Simulation summary

BaB2SiSe6 (P1)
functional: MS1
theoretical widest gap near the Fermi level: 2.782 eV
theoretical gap between filled and empty levels: 2.782 eV

Ba2Pd4SbBi3 (C222), point defect Pb_Bi (4-fold site), 1 of 9 replaced
functional: HSE06
substitution energy: 0.18 eV

CrPtNi3(100) surface (C2/m), 6.3 Å thin film
functional: WC
remark: doubtful: it includes the strain energy of another functional's geometry
surface energy: 2.68 J/m²

HfTiN2 (R-3m), (11-20) surface, 4.6 Å film
functional: HSE06
density of states within about 0.2 eV of the Fermi level: 0.505 states/eV per atom